Q: What does PBEsol, harmonic give for KTl in P-62m?
A: The lowest Γ-point optical phonon frequency (PBEsol, negative if imaginary) is 18 cm-1, the PBEsol wavenumber of the highest mode at q = 0 with no LO-TO correction is 112 cm-1, the lowest phonon frequency at cell-doubling q-points (PBEsol, negative if imaginary) is 11 cm-1, the PBEsol minimum phonon frequency ω_min (negative if imaginary, otherwise set to 0) is 0 cm-1, the maximum phonon frequency (PBEsol) is 113 cm-1 and the average phonon wavenumber in GGA-PBEsol is 62 cm-1.

Task: estimate the PBEsol, harmonic result for Ni₄BP in P6̄, hexagonal.
Answer: lowest Γ-point optical phonon frequency (PBEsol, negative if imaginary) 36 cm-1, PBEsol wavenumber of the highest mode at q = 0 with no LO-TO correction 625 cm-1, lowest phonon frequency at cell-doubling q-points (PBEsol, negative if imaginary) 43 cm-1, PBEsol minimum phonon frequency ω_min (negative if imaginary, otherwise set to 0) 0 cm-1, maximum phonon frequency (PBEsol) 631 cm-1 and average phonon wavenumber in GGA-PBEsol 269 cm-1